When an O atom (bonded to 2 Hf at 2.13 to 2.62 Å and 3 Ti at 2.17 to 2.19 Å; 1.3 Å outside the electrode's outer plane that the polarization points away from) in a stack of orthorhombic-phase Hf0.5Zr0.5O2 with TiN(111) top and bottom electrodes is calculated with PBEsol ΔSCF on r²SCAN geometries (remark: atoms' shifts narrowly missed their lab check; one small model of the interface; the stack's own moments are left out; the shift's zero is unsure by a few tenths of an eV), the core-level O 1s binding-energy shift (relative to the mean line 3 to 5.5 Å from the metal in the orthorhombic Hf0.5Zr0.5O2) is -0.13 eV, the initial-state part of the O 1s shift (relative to the mean line 3 to 5.5 Å from the metal in the orthorhombic Hf0.5Zr0.5O2) is 0.41 eV and the final-state (screening) part of the O 1s shift (relative to the mean line 3 to 5.5 Å from the metal in the orthorhombic Hf0.5Zr0.5O2) is -0.54 eV.
We ran r²SCAN+rVV10 with HSE06 band edges on Cl on S's site in 2H-MoS2 (P63/mmc) (remark: a charge may not be stable; this method missed its lab check) and found that its lowest stable charge is -1 e.
We ran transition-state theory on optB88-vdW//r²SCAN+rVV10 on tetrakis(dimethylamido)hafnium adsorbed on a full inhibitor layer of diethyl sulfide (bound by Et2S → C2H5S* + C2H5*; 2.5 per nm²), less one molecule per cell, on clean ruthenium (0001) surface (supercell area 1.57 nm², p_gas = 10 Pa) (remark: not checked against measurements; with estimated vibrations) and found that its log10 of the equilibrium fractional coverage by the intact molecule, ignoring reactions (250 °C) is -3.0.
We ran ωB97X-D3(BJ) on the transition state of the gas-phase reaction MoO2Br2 + SiH(OSiH3)3 → MoO2(Si(OSiH3)3)Br + HBr (singlet path; second reactant: a molecular model of a hydride; surface modeled: silica) (remark: another of the model's groups binds in the highest saddle, which may lie too low) and found that its magnitude of the imaginary frequency is 327 cm-1, its Mo-H distance (shorter additional bond between the two reactants) is 2.03 Å, its Mo-H Mayer bond order (shorter additional bond between the two reactants) is 0.19, its Mo-H distance (longer additional bond between the two reactants) is 2.39 Å, its Mo-H Mayer bond order (longer additional bond between the two reactants) is 0.15 and its total Hirshfeld charge on the first reactant's atoms is -0.10 e.
We ran CCSD(T)//ωB97X-D3(BJ) on gaseous ReOF2 (name: difluorooxorhenium) (remark: not checked against measurements) and found that its vertical ionization energy is 9.68 eV and its vertical electron affinity is 1.37 eV.
We ran DD-PBE0 on HSE06 geometries on a Ti-on-Hf substitution (Ti_{Hf}) in ordered Hf0.5Zr0.5O2 (Pc) (polar orthorhombic phase, Hf and Zr in alternate (001) planes, charge -1, spin 1/2, about C1 symmetry, nucleus: O with 1 Ti at 2.06 Å, 1 Zr at 2.09 Å and 1 Hf at 2.11 Å, 2.06 Å from the atom with the most spin) and found that its isotropic ¹⁷O hyperfine coupling a is 3.76 MHz, its axial ¹⁷O hyperfine coupling b (A∥ = a + 2b) is -2.07 MHz, its quadrupole coupling eQVzz/h of ¹⁷O is 1.98 MHz and its net spin on the atom (in its Voronoi cell) is 0.017 electrons.
We ran RPBE//rev-vdW-DF2 on the dissociation of adsorbed CH3 into adsorbed CH2 and H on the Al/Ir-terminated IrAl(110) surface and found that its activation barrier from the adsorbed reactant is 0.59 eV.
When an O atom (bonded to 2 Ga and 1 Zn; 2.93 Å from the defect) at an O vacancy holding one H (charge -1; as H on metal; the missing O was bonded to 2 Ga and 2 Zn; nearest metals Ga at 1.8 Å, Zn at 2.5 Å, Ga at 2.9 Å, In at 3.3 Å and Zn at 3.5 Å) in amorphous InGaZnO4 of low density (5.24 g/cm³) is calculated with r2SCAN (remark: not checked against measurements; a learned potential made the glass; it may ionize in a larger cell; metals trap two of the electrons, and in HSE06 such forms are almost never as stable as charge +1; includes a lasting rearrangement of the glass; without the cell's charged background, about 0.2 eV higher per unit of positive charge; with the core hole its sign may differ), the initial-state O 1s binding-energy shift (relative to its element's mean in the defect-free film) is 0.31 eV and the initial-state O 1s binding-energy shift (relative to the same atom without the defect) is -0.08 eV.
When the reaction 1/2 IrAl(s) + AlH(CH3)2(g) → 1/2 IrAl3(s) + 1/4 C(s) + 7/4 CH4(g) is calculated with optB88-vdW//rev-vdW-DF2 (remark: this method missed its lab check, putting depositions too far uphill), the electronic reaction energy is -1.79 eV, the reaction free energy with each gas at 1 bar (200 °C) is -1.79 eV, the reaction free energy with each gas at 1 bar (300 °C) is -1.82 eV and the reaction free energy with each gas at 1 bar (400 °C) is -1.84 eV.
We ran LAK + Landauer transport on Mo-for-Si substitution at the (110) twin boundary of MnP-structure NiSi (GB solute coverage = 1.47 atoms nm⁻²) (remark: the same calculation in r2SCAN missed its lab check on pure metals' clean boundaries; may not be converged) and found that its specific resistance added to the clean boundary's is 0.51 fΩ m², its specific resistance is 1.70 fΩ m², its mean electron reflection probability is 50.4 % and its Landauer conductance per area is 0.2972 ×10¹⁵ S/m².
When La-substituted wurtzite Ga0.75Sc0.25N (4.17% cation-site substitution) (fully relaxed, single Ga34Sc12La2N48 SQS, single domain) is calculated with r2SCAN (remark: not checked against measurements), the piezoelectric constant e33 is 1.55 C/m², the piezoelectric constant e31 is -0.50 C/m², the piezoelectric constant e15 is -0.31 C/m² and the piezoelectric constant e31,f of a clamped film is -1.21 C/m².
When a pair of neutral Na and Hf atoms in vacuum (lowest electronic state found, classical scattering, repulsive part of the potential, vs. center-of-mass energy) is calculated with scalar-relativistic r²SCAN (remark: not checked against measurements), the momentum-transfer cross section (at 100 eV) is 3.59 Å², the momentum-transfer cross section (at 300 eV) is 2.07 Å², the momentum-transfer cross section (at 1000 eV) is 1.07 Å² and the momentum-transfer cross section (at 3000 eV) is 0.535 Å².